## In₈Al₄P₆Sb₅As (No. 8)
hybrid DFT (HSE06) results
remark: doubtful: it includes the strain energy of another functional's geometry
energy of mixing from In4Al2P3As3 and In4Al2P3Sb3 in the P3m1 structure: 6.028 meV/atom